Calculated properties

optB88-vdW//r²SCAN+rVV10 run on a-TiO2 with a surface OH coverage of 4.1 per nm², reaction [C4H9S]* + MoCl5 → Cl* + [C4H9S]MoCl4 at a full inhibitor layer of butanethiol (bound by BuSH + OH* → C4H9S* + H2O; 2.7 per nm²), less one molecule per cell,, lateral cell area: 1.46 nm² (remark: not checked against measurements; from a constrained structure, not a true saddle; one patch of a glass that a learned potential made; the products lie above the transition state) finished: TS energy relative to separated reactants = -1.46 eV
RPBE//rev-vdW-DF2 run on C5H5 adsorbate layer on NiAl(110) terminated by both Al and Ni, simulation cell of 1.64 nm² in the surface plane (remark: not checked against measurements; lies above a mixture of thinner and denser layers in rev-vdW-DF2) finished: integral formation energy per adsorbate at 3.7 nm⁻², CH4(g)/H2(g) references = 7.49 eV
B2GP-PLYP-D3(BJ)//ωB97X-D3(BJ) run on gas-phase dissociative ionization e⁻ + ScCl2(NEtMe) → ScCl2 + NEtMe⁺ (rearranged) + 2 e⁻ (remark: not checked against measurements) finished: 0 K thermochemical limit for the reaction = 9.26 eV
transition-state theory on HSE06-D3(BJ)//r²SCAN+rVV10 run on hydroxylated m-ZrO2(-111) surface (4.5 bridging OH/nm²), reaction O-H* + HfCl4 → O-HfCl3* + HCl at a full inhibitor layer of butanal (bound by butanal + H* → C4H9O*; 3.0 per nm²), surface cell area 1.33 nm², p = 10 Pa (remark: not checked against measurements; a lower path may exist; from a constrained structure, not a true saddle; other bonds change too; the top may be a constrained point on the way into the layer; with estimated vibrations) finished: log10 of net reaction events per site per second at 150 °C, disregarding competing reactions = -4.4, log10 of net reaction events per site per second at 250 °C, disregarding competing reactions = -1.0, log10 of net reaction events per site per second at 350 °C, disregarding competing reactions = 1.0
r²SCAN run on InGaZnO4 (amorphous, quench rate = 3 K/ps), Zn atom (bonded to 4 O; 3.88 Å from the defect) at an O vacancy holding one H (charge -1; as H on metal; the missing O was bonded to 1 Ga and 3 Zn; nearest metals Zn at 2.0 Å, Ga at 2.0 Å, In at 2.1 Å, Zn at 2.8 Å and Ga at 2.9 Å) (remark: such values missed their lab check; a learned potential made the glass; metals trap two of the electrons, and in HSE06 such forms are almost never as stable as charge +1) finished: ⁶⁷Zn quadrupolar coupling constant C_Q = -18.1 MHz, η (EFG) = 0.45
r²SCAN-D4//ωB97X-D3(BJ) run on gas-phase dissociation Rh(EtCp)(C2H4) → Rh(C2H4) + EtCp (remark: not checked against measurements) finished: 0 K bond dissociation energy = 3.29 eV
ωB97M-V//ωB97X-D3(BJ) run on gaseous BMe2I, name: iododimethylborane finished: vertical ionisation energy (VIE) = 9.27 eV, IP_ad = 9.08 eV
r²SCAN run on amorphous oxide with a metal composition of In:Ga:Zn = 1:3:6, Ga atom (with a share of the trapped electrons; neighbours O at 1.86, 1.93 and 1.95 Å; nearest metal Ga at 2.50 Å; 1.68 Å from the defect) at an O vacancy (charge 0; the missing O was bonded to 2 Ga and 1 Zn; nearest metals Ga at 1.3 Å, Ga at 1.7 Å, Zn at 2.3 Å, Ga at 3.1 Å and Zn at 3.1 Å) (remark: a learned potential made the glass) finished: excess s-electron population in the atomic sphere over that of the same atom in the absence of the defect = 0.09
transition-state theory on optB88-vdW//r²SCAN+rVV10 run on Cu2O(100) with 5.6 bridging OH/nm² (model of native copper oxide), reaction MoOCl4 → MoOCl3* + Cl*, surface cell area 1.43 nm², p = 10 Pa (remark: r2SCAN+rVV10 missed its lab check on sticking probabilities; a spin crossing wasn't calculated; an electron probably moves on adsorption; the product can fall back, so it assumes a further step that takes 1 s) finished: log10 of net reaction events per site per second at 150 °C, disregarding competing reactions = -6.6, log10 of net reaction events per site per second at 250 °C, disregarding competing reactions = -5.3, log10 of net reaction events per site per second at 350 °C, disregarding competing reactions = -4.4, log10 of net reaction events per site per second at 450 °C, disregarding competing reactions = -3.8
GGA-PBEsol run on a 6-atom Rh cluster on bare wurtzite ZnO(10-10), unreacted with the surface (remark: the same calculation in r2SCAN+rVV10 missed its lab check; rests on an intact structure that is metastable against reacting with the surface; the flat form isn't level) finished: energy of the heaped or upright form less the flat-lying form = -0.82 eV
r²SCAN run on monoclinic hafnium(IV) oxide, zirconium on the hafnium site, net spin moment: 0 μB for charge 0, 1 μB for charge -1 (remark: one charge would lose its carrier to a band; such energies were too low in their lab check) finished: vertical photoionization energy for electron emission from charge state -1 = 0.46 eV
PBEsol + Kubo-Greenwood run on titanium trialuminide (space group I4/mmm, No. 139), Al randomly substituted for Ti, D0_22 phase, defects on 48% of Ti sites, or 12.0 per 100 total sites, no lattice vibrations, isotropic average (remark: not checked against measurements; a cell changed shape, which a film might not allow) finished: residual electrical resistivity = 81.1 uOhm cm, residual resistivity per unit defect concentration = 6.8 μΩ cm per % of sites
r²SCAN run on amorphous indium-zinc oxide (1:1 In:Zn), O atom (bonded to 4 In; 2.67 Å from the defect) at an O vacancy holding two H (charge +2; as one H on metal and a hydroxyl; the missing O was bonded to 4 In; nearest metals In at 2.0 Å, In at 2.1 Å, In at 2.4 Å, In at 2.6 Å and In at 3.5 Å) (remark: such values missed their lab check; a learned potential made the glass) finished: ¹⁷O C_Q = 2.13 MHz, η (EFG) = 0.76
r²SCAN+rVV10 run on a single H adatom on Cu(100) (remark: this method missed its lab check on barriers) finished: ΔE_hop, easy direction = 0.128 eV
scalar-relativistic r²SCAN run on isolated neutral La–Hf diatomic system, lowest electronic state found, interaction energy divided by the bare nuclear Coulomb repulsion (remark: not checked against measurements) finished: screening function φ(0.4 Å) = 0.0580, screening function φ(0.45 Å) = 0.0450, screening function φ(0.5 Å) = 0.0356, screening function φ(0.6 Å) = 0.0232, screening function φ(0.7 Å) = 0.0154, screening function φ(0.8 Å) = 0.0104
vdW-DF2 run on SiMeCl3 adsorbed on bare RuAl(110), coverage 1.00 per nm², reacted: split into SiCH3 (on Al and Ru) and 3 × Cl (on Al and Ru), 3 Si-Cl bonds opened (remark: the same calculation in r2SCAN+rVV10 missed its lab check; other products may be lower) finished: reactive adsorption energy E_ads vs. gas-phase adsorbate (more negative = stronger binding) = -1.95 eV
GGA-PBEsol run on polar orthorhombic (Pca21) ZrO2 with Ni on 9.38% of the cation sites and compensating vacancies on 4.69% of the O sites, stress-free, one quasi-random Zr29Ni3O61 cell (remark: not checked against measurements) finished: theoretical E_g (counting any defect levels) = 0.73 eV
transition-state theory on rev-vdW-DF2//r²SCAN+rVV10 run on β-Si3N4(0001) surface with 6.0 NH2/nm² and 6.0 NH/nm², reaction N-H* + HfCp(NMe2)3 → N-Hf(NMe2)3* + CpH (first ligand exchange), 1.50 nm² slab cell (remark: r2SCAN+rVV10 missed its lab check on barriers; a higher saddle may lie on the way) finished: lg(k/s⁻¹), adsorbed state → TS, at 100 °C = -12.4, lg(k/s⁻¹), adsorbed state → TS, at 200 °C = -7.0, lg(k/s⁻¹), adsorbed state → TS, at 300 °C = -3.5, lg(k/s⁻¹), adsorbed state → TS, at 400 °C = -1.0
r²SCAN run on Cl at the Σ7 (321) symmetric tilt boundary with a [-111] tilt axis in fcc rhodium, substitutional at Rh site, 1.23 solute atoms/nm² finished: minimum Cl-Rh distance = 2.36 Å, QTAIM (Bader) atomic charge of the Cl solute = -0.41 e, change in grain boundary normal expansion with respect to the clean boundary = 0.04 Å
r²SCAN+rVV10 on rescaled rev-vdW-DF2 geometries run on substitutional Sb impurity at a lattice site 2.1 Å beneath the (110) surface of Mo (remark: the same calculation in rev-vdW-DF2 missed its lab check on pure metals) finished: substitution energy of Sb for Mo (Sb referenced to gas-phase SbH3 minus 3/2 H2, Mo to solid Mo) = -0.43 eV, ΔE_seg (this site minus the equivalent site at 4.4 Å depth) = 0.26 eV
optB88-vdW on rev-vdW-DF2 geometries run on H-terminated Si(111) (one H per surface Si atom), ordered monolayer of the alkene C20H40 (Si-H* + R-CH=CH2 → Si-CH2CH2R*, R = octadecyl) (remark: not checked against measurements; a small difference, which magnifies errors) finished: reaction energy per additional molecule as coverage goes from 3.13 to 3.91 nm⁻² (negative if favourable) = -3.9 eV, reaction energy per additional molecule as coverage goes from 3.91 to 5.21 nm⁻² (negative if favourable) = 0.0 eV
r²SCAN run on hafnium(III) nitride (space group Fm-3m, No. 225), F at a vacancy trap on the Hf sublattice, F coordination: 3 Hf + 4 N (remark: rough, from a coarse k-mesh) finished: defect relaxation volume = 3.9 Å^3
ωB97M-V/SMD//B3LYP-D4 run on the aqueous cleavage of the Si-C bond of Si(OH)3-CH=CH2 (a cluster model of a low-k film, as made or after a plasma) by HF, 3 further explicit waters, etchant at 1 mol/L, an alternative to the lowest path found, direct path with no adduct (remark: this method missed its lab check) finished: ΔG‡ at 25 °C (maximum rise in G from the reactants or any prior minimum) = 150.8 kJ mol⁻¹
ωB97M-V/SMD//B3LYP-D4 run on H2O + Si(OH)2(SiH3)2 reaction yielding Si(OH)3(SiH3) + SiH4 in water, non-ionized species at 1 mol·L⁻¹ in pure water, solvent not modeled explicitly (remark: checked against only a few measurements) finished: free-energy change ΔG from reactants to products at 25 °C = -127.6 kJ mol⁻¹, electronic energy change of the reaction = -112.7 kJ mol⁻¹
CCSD(T)//ωB97X-D3(BJ) run on gaseous CrO2Me2, name: dimethyldioxochromium (remark: not checked against measurements; spin-contaminated; an electronic state is unsure) finished: vertical ionisation energy (VIE) = 11.35 eV
GGA-PBEsol run on LaZn2Al2 (space group I4/mmm, No. 139), DFT-r2SCAN optimised crystal structure finished: areal ballistic conductance for transport normal to the (001) plane = 0.341 ×10¹⁵ S/m², areal ballistic conductance for transport normal to the (100) plane = 0.472 ×10¹⁵ S/m², areal ballistic conductance for transport normal to the (110) plane = 0.443 ×10¹⁵ S/m², areal ballistic conductance for transport normal to the (101) plane = 0.463 ×10¹⁵ S/m², areal ballistic conductance for transport normal to the (111) plane = 0.439 ×10¹⁵ S/m²
PBEsol on r²SCAN+rVV10 geometries run on t-BaTiO3(001) (space group P4mm) between Co-terminated CoAl(001) electrodes in short circuit, ferroelectric thickness 17 cation layers, TiO2 terminal planes, CsCl-structure CoAl contacts strained to match the film, ideally abrupt interfaces, one domain (remark: the same calculation in HSE06 missed its lab check; carriers spilled into the film in r2SCAN+rVV10, so barriers and fields reflect a pinned band edge, not the interface) finished: electron injection barrier at the electrode from which the polarization points away = 0.44 eV, electron Schottky barrier height with polarization pointing toward the interface = -0.15 eV, φ_Bp at the interface where P points from the electrode into the film = 1.38 eV, hole injection barrier at the electrode to which the polarization points = 1.96 eV
r²SCAN+rVV10 run on Al/Ta co-substituted rutile TiO2 (1 Al and 1 Ta per 8 f.u., each replacing one Ti), most stable configuration found, (001)-oriented film, -2% in-plane biaxial strain, Cm symmetry (remark: not checked against measurements) finished: ECoN(Al) = 6, greatest distance of any Al atom from its ideal site = 0.01 Å, mean distance between tantalum and its coordinating neighbours = 1.965 Å, shortest nearest-neighbour bond length at Ta sites = 1.946 Å, ECoN(Ta) = 6, greatest distance of any Ta atom from its ideal site = 0.01 Å
LDA on r²SCAN+rVV10 geometries run on a free-standing (001) film of 6 cation layers cut from polar orthorhombic (Pca21) ZrO2, polar axis c, 1×2 cell, with 2 × (OH⁻ added on the positive face and H⁺ added on the negative face), doped with 2 Al for Zr and 1 O vacancy per 53 Å² cell, dopants in the outermost cation layer at the polarization's positive face (remark: not checked against measurements; includes a lasting rearrangement of the host; sensitive to the arrangement of H) finished: vacuum-level offset of the doped film minus that of the undoped film (positively polarized surface relative to negatively polarized surface) = -0.02 eV
r²SCAN+rVV10 run on polar Pca2₁ Hf0.5Zr0.5O2 containing Ca on 3.12% of cation sites together with compensating O-site vacancies on 1.56% of O sites, unstressed, one Zr16Hf15CaO63 SQS, uniform polarization inversion, polar → tetragonal → reversed polar (remark: not checked against measurements) finished: energy barrier to polarisation reversal, ΔE_b = 48.4 meV per formula unit, E_reversed − E_initial (dopants fixed in place) = 17.3 meV per formula unit, P_s along c (ΔP/2) = 48.7 μC/cm2
r²SCAN+rVV10 run on free-standing (001) slab of polar orthorhombic (Pca21) Hf0.5Zr0.5O2 with 8 cation layers, bulk P ∥ c, alternating Hf/Zr planes, unpassivated, faces labeled by P as cut (remark: not checked against measurements; the film left that phase as it relaxed, and what it became depends on the search) finished: avg. O bond length (O CN = 2, negative polar face) = 2.02 Å, average Bader charge of O bonded to 2 cations at the negative polar face = -1.27 e, avg. O bond length (O CN = 3, negative polar face) = 2.09 Å, average Bader charge of O bonded to 3 cations at the negative polar face = -1.32 e
HSE06-D3(BJ)//r²SCAN+rVV10 run on fluorinated bixbyite In2O3(111), with 3.4 F per nm², reaction In* + 3 F* + 2 H2(g) → In vacancy + InH2F(g) + 2 HF(g) at a top In atom (originally bonded to 3 O and 3 F), 1.78 nm² cell (remark: r2SCAN+rVV10 missed its lab check on which materials etch) finished: overall ΔE per removed atom = 6.40 eV